Computed values

formula & method & remark & result \\
\hline
V (100)/AlN (10-10) junction & r2SCAN+rVV10 & this method failed a lab check: work of separation & work of separation W$_{sep}$ 2.79 J/m2 \\
P-3m1 MgCl2(0001) on P61 In2Se3(10-10) & r2SCAN+rVV10 & - & work of separation W$_{sep}$ 0.150 J/m2; minimum distance across the interface d$_{min}$ 3.52 angstrom; interfacial dipole -0.116 eV \\
Al (100)/Sr$_{3}$Sn$_{2}$O$_{7}$ (100) junction & r2SCAN+rVV10 & this method failed a lab check: work of separation & work of separation W$_{sep}$ 1.08 J/m2 \\
CaSO$_{4}$ (100)/BaZnOS (110) junction & r2SCAN+rVV10 & - & work of separation W$_{sep}$ 0.647 J/m2; minimum distance across the interface d$_{min}$ 2.23 angstrom; interfacial dipole 0.388 eV \\
I4/mcm CuAl2(211) on F-43m AlSb(110) & r2SCAN+rVV10 & this method failed a lab check: work of separation & work of separation W$_{sep}$ 1.18 J/m2 \\
Mg$_{3}$Sb$_{2}$ (0001)/Sb$_{2}$S$_{3}$ (100) junction & r2SCAN+rVV10 & - & work of separation W$_{sep}$ 0.582 J/m2; minimum distance across the interface d$_{min}$ 2.46 angstrom; interfacial dipole -1.15 eV \\
Ir (111)/TiO$_{2}$ (101) [P4$_{2}$/mnm] junction & r2SCAN+rVV10 & this method failed a lab check: work of separation & work of separation W$_{sep}$ 1.79 J/m2 \\
Ag$_{3}$Sn (100)/AlGaN$_{2}$ (110) [wurtzite (10-10)] junction, lattice match 2 & r2SCAN+rVV10 & this method failed a lab check: work of separation & work of separation W$_{sep}$ 1.58 J/m2 \\